| Formula | Symmetry | Theory | Calculated band gap [eV] |
|---|---|---|---|
| Ba2HgBiAs | #36 | HSE06 | 0.1 |